[r2SCAN] Cr3Si-type Mo3Pt, zinc dopant on a molybdenum site, 1 in every 24 substituted: N(E) within ~0.4 eV of E_F = 0.920 states/eV per atom
[PBEsol] YVO4 [#141], lutetium dopant on a vanadium site, 1 in every 6 substituted: total spin magnetic moment of the cell = 2.001 Bohr magnetons, maximum local spin moment = 0.391 Bohr magnetons